Calculated properties

We ran DFT (r2SCAN) on NiPd4Pt8Al [R-3m] and found that its shear modulus is 67 GPa and its Young's modulus is 184 GPa.
We ran r2SCAN+rVV10 on Rb2HgSe [Fm-3m] and found that its shear modulus is 11 GPa and its Young's modulus is 28 GPa.
We ran r2SCAN+D4 on Y6AuTe5 [P-3m1] and found that its shear modulus is 28 GPa and its Young's modulus is 74 GPa.
We ran r2SCAN+rVV10 on CdTeI6 [R-3] and found that its shear modulus is 11 GPa and its Young's modulus is 29 GPa.